Calculated properties

MgFe6Ge6 (P6/mmm), (0001) surface
functional: r²SCAN
work function Φ: 5.06 eV

YB6 (Pm-3m, cubic), (111)-oriented surface
functional: r²SCAN
work function Φ: 4.17 eV
measured: YB6 (Pm-3m): work function 2.2 eV (apparent (Richardson) work function, thermionic emission)

HfZr5C4 (C2/m, monoclinic), (001)-oriented surface
functional: r²SCAN
work function Φ: 3.14 eV

ZrTaN (P4/nmm, tetragonal), (210)-oriented surface
functional: PBEsol
work function Φ: 3.43 eV

ZrNb5C5 (C2/m), (201) surface
functional: r²SCAN
work function Φ: 3.34 eV

ZrNbAl6 (P4/mmm, tetragonal), (112)-oriented surface
functional: r2SCAN+rVV10
work function Φ: 4.02 eV

SrInBi (Pnma, orthorhombic), (210)-oriented surface
functional: r2SCAN+rVV10
work function Φ: 3.51 eV

Pd4AuCd3 (Pmmm, orthorhombic), (112)-oriented surface
functional: r²SCAN
work function Φ: 4.58 eV

Zr3Sn2 (P4/mbm, tetragonal), (111)-oriented surface
functional: r²SCAN
work function Φ: 4.10 eV

Mg2IrAl3 (P63/mmc), (11-20) surface
functional: r²SCAN
work function Φ: 3.98 eV

Ta3Tc (P4/mmm, tetragonal), (101)-oriented surface
functional: r²SCAN
work function Φ: 4.10 eV

Zr2Fe3Al (P63/mmc, hexagonal), (10-12)-oriented surface
functional: r²SCAN
work function Φ: 3.62 eV

HfNi6Si4 (R-3m, rhombohedral), (02-21)-oriented surface, spin-unpolarized
functional: PBEsol
work function Φ: 4.70 eV

CuPtSbS2 (Cmc21, orthorhombic), (130)-oriented surface
functional: r²SCAN
work function Φ: 5.10 eV

B2 YMg (Pm-3m, cubic), (210)-oriented surface
functional: r²SCAN
work function Φ: 3.29 eV

Pd5Ge2 (C2/c, monoclinic), (310)-oriented surface
functional: RPBE
work function Φ: 4.65 eV

V5AlC2 (Immm, orthorhombic), (001)-oriented surface
functional: r²SCAN
work function Φ: 4.46 eV

D019 Ti3In, (10-10)-oriented surface
functional: r²SCAN
work function Φ: 4.22 eV

Sc3Ir4Zn (P4/mmm, tetragonal), (110)-oriented surface
functional: LDA
work function Φ: 4.61 eV

NbRhGe (Pnma), (210) surface
functional: r2SCAN+rVV10
work function Φ: 4.67 eV

D0a NbPt3, (100)-oriented surface
functional: r²SCAN
work function Φ: 5.05 eV

Hf2TcOs (Fm-3m, cubic), (110)-oriented surface
functional: r²SCAN
work function Φ: 4.40 eV

V6FeAl (Pm-3, cubic), (201)-oriented surface
functional: r²SCAN
work function Φ: 4.19 eV

W5N6 (P63/mcm), (21-30) surface
functional: r²SCAN
work function Φ: 4.71 eV

Li2Cu3Zn (R-3m), (02-21) surface
functional: r²SCAN
work function Φ: 3.82 eV

Ir3Si2 (P-3m1, trigonal), (01-11)-oriented surface
functional: r²SCAN
work function Φ: 4.86 eV

perovskite LaPdO3, (121)-oriented surface
functional: r²SCAN
work function Φ: 5.47 eV

ZrCuGe2 (P4/nmm, tetragonal), (101)-oriented surface
functional: r²SCAN
work function Φ: 4.90 eV

BiNi2Te2 (P63/mmc, hexagonal), (0001)-oriented surface, spin-unpolarized
functional: optB86b-vdW
work function Φ: 4.88 eV

SrBi3 (Pm-3m), (100) surface
functional: PBEsol
work function Φ: 4.09 eV

Ti3Ni4Ga2 (P-3m1, trigonal), (11-21)-oriented surface, spin-unpolarized
functional: r²SCAN
work function Φ: 4.10 eV

Sb5Se8 (F-43m, cubic), (100)-oriented surface
functional: r2SCAN+rVV10
work function Φ: 4.79 eV